amorphous Al2O3 with 7.2 OH per nm², carrying the product of O-H* + MoCp2H2 → O-MoH2(C5H5)* + CpH, reaction MoH2(C5H5)* + H2 → MoH3* + CpH, supercell area 1.11 nm², p_gas = 10 Pa
functional: transition-state theory on rev-vdW-DF2//r2SCAN+rVV10
remark: not checked against measurements; a lower path may exist; a spin crossing wasn't calculated; one patch of a glass that a learned potential made; the slab has a lower form
kB T² d ln k/dT for the reaction from the adsorbed state at 250 °C: 1.33 eV
log10 of the rate constant from the adsorbed state in s⁻¹ at 250 °C: -2.9
log10(k_−1/s⁻¹) for the reverse step at 250 °C: 6.3
base-10 logarithm of the per-site forward rate in s⁻¹ at 250 °C, assuming no reverse reaction: -10.4

clean Rh(111) surface, reaction MoCl5 → MoCl4* + Cl* at a full inhibitor layer of (dimethylamino)trimethylsilane (bound by SiMe3(NMe2) → SiC5H14N* + ½ H2; 2.0 per nm²), less one molecule per cell,, supercell area 0.99 nm², p_gas = 10 Pa
functional: transition-state theory on rev-vdW-DF2//r2SCAN+rVV10
remark: not checked against measurements; its electronic state is in doubt; r2SCAN+rVV10's magnetism here may be an artefact; with estimated vibrations
kB T² d ln k/dT for the reaction from the adsorbed state at 400 °C: 0.08 eV
log10 of the rate constant from the adsorbed state in s⁻¹ at 400 °C: 12.6
log10(k_−1/s⁻¹) for the reverse step at 400 °C: 5.7
base-10 logarithm of the reactive sticking coefficient, 400 °C: 0.0

clean Ru(0001) surface, reaction Co(CO)3(NO) → Co(CO)2(NO)* + CO*, supercell area 1.01 nm², p_gas = 10 Pa
functional: transition-state theory on rev-vdW-DF2//r2SCAN+rVV10
remark: this method missed its lab check on sticking probabilities; the saddle may be that of another motion
kB T² d ln k/dT for the reaction from the adsorbed state at 250 °C: 0.19 eV
log10 of the rate constant from the adsorbed state in s⁻¹ at 250 °C: 11.6
log10(k_−1/s⁻¹) for the reverse step at 250 °C: 9.6
base-10 logarithm of the per-site forward rate in s⁻¹ at 250 °C, assuming no reverse reaction: 4.2

clean (100) surface of TiN, reaction Mo(CO)6 → Mo(CO)5* + CO* at a full inhibitor layer of iodoethane (bound by EtI → C2H5* + I*; 1.7 per nm²), supercell area 1.78 nm², p_gas = 10 Pa
functional: transition-state theory on rev-vdW-DF2//r2SCAN+rVV10
remark: not checked against measurements; its electronic state is in doubt; the inhibitors move aside, over an unknown barrier; with estimated vibrations
kB T² d ln k/dT for the reaction from the adsorbed state at 250 °C: 1.04 eV
log10 of the rate constant from the adsorbed state in s⁻¹ at 250 °C: 3.1
log10(k_−1/s⁻¹) for the reverse step at 250 °C: 5.9
base-10 logarithm of the per-site forward rate in s⁻¹ at 250 °C, assuming no reverse reaction: -1.5

bare Cu(111), reaction Ta(NtBu)(NMe2)3 → C10H26N4Ta* + H* (by C-H scission; Ta(NtBu)(NMe2)3 = (tert-butylimido)tris(dimethylamido)tantalum) at a full inhibitor layer of aniline (bound by aniline → C6H6N* + ½ H2; 5.4 per nm²), less one molecule per cell,, 1.48 nm² cell, gas at 10 Pa
functional: transition-state theory on r2SCAN+rVV10
remark: not checked against measurements; with estimated vibrations
kB T² d ln k/dT for the reaction from the adsorbed state at 250 °C: 1.69 eV
log10 of the prefactor of the reaction from the adsorbed state in s⁻¹ at 250 °C: 11.1
log10 of the rate constant from the adsorbed state in s⁻¹ at 250 °C: -5.2
base-10 logarithm of the reactive sticking coefficient, 250 °C: -19.3

amorphous HfO2 at an OH density of 6.7 per nm² with adsorbed Mo(cht)(CO)2*, formed by loss of CO from Mo(cht)(CO)3, reaction Mo(cht)(CO)2* + H2 → Mo(cht)(CO)2(H2) (which leaves the surface), supercell area 1.19 nm², p_gas = 10 Pa
functional: transition-state theory on ωB97M-V//r2SCAN+rVV10
remark: not checked against measurements; a higher saddle may lie on the way; one patch of a glass that a learned potential made; the precursor's own reaction is doubtful; the reference surface relaxed to a lower form; the surface rearranged as it relaxed
kB T² d ln k/dT for the reaction from the adsorbed state at 250 °C: 0.75 eV
log10 of the rate constant from the adsorbed state in s⁻¹ at 250 °C: 4.4
log10(k_−1/s⁻¹) for the reverse step at 250 °C: 7.3
base-10 logarithm of the reactive sticking coefficient, 250 °C: -8.7

amorphous MoO3 with 4.1 OH/nm² (model of the native oxide on Mo), reaction O-H* + HfCl4 → O-HfCl3* + HCl at a full inhibitor layer of bis(dimethylamino)dimethylsilane (bound by SiMe2(NMe2)2 + H* → SiC4H12N* + C2H7N; 2.0 per nm²), supercell area 1.46 nm², p_gas = 10 Pa
functional: transition-state theory on r2SCAN+rVV10
remark: not checked against measurements; from a constrained structure, not a true saddle; one patch of a glass that a learned potential made; the products lie above the transition state; the top may be a constrained point on the way into the layer; with estimated vibrations
kB T² d ln k/dT for the reaction from the adsorbed state at 250 °C: 0.41 eV
log10 of the prefactor of the reaction from the adsorbed state in s⁻¹ at 250 °C: 13.1
log10 of the rate constant from the adsorbed state in s⁻¹ at 250 °C: 9.2
base-10 logarithm of the reactive sticking coefficient, 250 °C: -0.8

bare Co(0001), reaction C4H10O3P* + H2O → BuPO3H2 + OH* at a full inhibitor layer of butylphosphonic acid (bound by BuPO3H2 → PC4H10O3* + ½ H2; 5.4 per nm²), 1.47 nm² cell, gas at 10 Pa
functional: transition-state theory on r2SCAN+rVV10
remark: this method missed its lab check on layers' densities and losses; a lower path may exist; a structure isn't fully relaxed
kB T² d ln k/dT for the reaction from the adsorbed state at 250 °C: 0.86 eV
log10 of the prefactor of the reaction from the adsorbed state in s⁻¹ at 250 °C: 13.1
log10 of the rate constant from the adsorbed state in s⁻¹ at 250 °C: 4.8
log10(k_−1/s⁻¹) for the reverse step at 250 °C: 7.7
base-10 logarithm of the reactive sticking coefficient, 250 °C: -10.8